Calculated properties

formula	system	theory	remark	result
Al (aluminum)	aluminum vacancy diffusion, path: a nearest-neighbour hop	DFT-r2SCAN	-	migration barrier 0.78 eV
self-diffusion along the boundary of an hcp Ru (20-21)[1-210] symmetric tilt bicrystal	-	DFT-r2SCAN	this method missed its lab check	activation energy including any defect formation (along [1-210]) 2.97 eV; activation energy including any defect formation (along [10-1-4]) 4.24 eV